Calculated properties

Compound	Space group	System	Functional	Remark	∫(ρ↑ − ρ↓) dV over the atom's Voronoi cell [electrons]
o-HfO<sub>2</sub>	Pca2<sub>1</sub>	defect pair of a substitutional Al impurity at the Hf site and a substitutional Y impurity at the Hf site, charge -1, spin 1/2, about C1 symmetry, nucleus: Y with 7 O at 2.13 to 2.56 Å, part of the defect, 2.56 Å from the atom with the most spin	PBEsol on HSE06 geometries	this charge is never the stable one; the electron may be partly the host's own	0.002